Computed values

We ran SOGGA on the barium platinum telluride BaPtTe (Cmcm, orthorhombic) and found that its atomic volume is 28 Å^3/atom. When a neutral Pt-on-La antisite (next to 2 Pt, 1 S and 3 Se) in La6PtSe3S2 (P-1) (36-atom cell) is calculated with r2SCAN+D3(BJ)-ATM, the near-Fermi-level density of states (DOS, window half-width ≈ 0.4 eV) is 0.526 states/eV per atom. We ran DFT-PBEsol on HgZn<sub>4</sub>S<sub>4</sub>Se (Imm2, orthorhombic) (remark: without LO-TO splitting) and found that its top zone-centre optical mode is 315 1/cm. We ran r2SCAN+SOC on the (101) facet of Ir-Pd-Ga compound Ir<sub>2</sub>PdGa<sub>3</sub> (P4/mmm, tetragonal) (11.2 Å film) and found that its calculated band-gap energy is 0.0 eV.